Computed values

Within r2SCAN + spin-orbit coupling, holes in the valence band of GeSb2Se4 [R-3m] (remark: The undoped crystal's own electrons and holes change the coefficient by 10 μV/K or more up to 10¹⁹ per cm³ at 600 K and up to 10¹⁹ at 900 K, and the second set's often at heavier doping and lower temperature too. Those values hang on the gap, and on giving electrons and holes the same relaxation time. r2SCAN usually makes a gap too narrow. HSE06 gives these bands a gap of 0.30 eV) is found to have a Seebeck coefficient α for a doping density of 1e+18/cm³ at 300 K of 286 uV/K, a Seebeck coefficient α for a doping density of 1e+19/cm³ at 300 K of 141 uV/K, a Seebeck coefficient α for a doping density of 1e+20/cm³ at 300 K of 117 uV/K and a Seebeck coefficient α for a doping density of 1e+21/cm³ at 300 K of 41 uV/K.